| Compound | Space group | Theory | Signed inversion gap at the r2SCAN level (positive if normal, negative if inverted) [eV] |
|---|---|---|---|
| InScTe3 | R3m, #160 | r2SCAN with spin-orbit coupling | 0.82 |
| Sn6Te5 | C2/m, #12 | r2SCAN with spin-orbit coupling | 0.38 |